DFT results

When a C atom (bonded to 3 H and Si; one of 3 alike) of intact adsorbed SiMe3Cl on a-HfO2 (6.7 F/nm²) (adsorbed at a surface density of 0.84 × 10¹⁴ per cm²) is calculated with r²SCAN ΔSCF on r²SCAN+rVV10 geometries (remark: not checked against measurements; one small patch, and a learned potential made the glass; the surface is metastable, as it has a lower form), the C 1s core-level shift with respect to C bound to 3 H and Si in gaseous trimethylchlorosilane is 0.31 eV, the initial-state contribution to the C 1s core-level binding-energy shift relative to C bonded to 3 H and Si in gaseous SiMe3Cl is 1.10 eV and the core-hole screening contribution to the carbon 1s shift relative to C bonded to 3 H and Si in gaseous Me3SiCl is -0.79 eV.
When a C atom (bonded to 2 H, N and C; one of 4 alike) of intact adsorbed SiH2(NEt2)2 on hydroxylated (-111) face of monoclinic-phase ZrO2 bearing 4.5 bridging OH groups per square nanometer (adsorbed at a surface density of 0.75 × 10¹⁴ per cm²) is calculated with PBEsol ΔSCF on r²SCAN+rVV10 geometries (remark: not checked against measurements; a bond of the surface opens), the shift in C 1s binding energy relative to C bonded to 2 H, N and C in gas-phase SiH2(NEt2)2 (BDEAS) is -1.23 eV.